pre-reaction complex of the gas-phase ligand exchange NbI5 + Al(CH3)2Cl → NbClI4 + Al(CH3)2I, calculated as a singlet
functional: ωB97X-D3(BJ)
Al–I distance (bond formed in the reaction): 2.81 Å
Al-I Mayer bond order (bond formed by the reaction): 0.40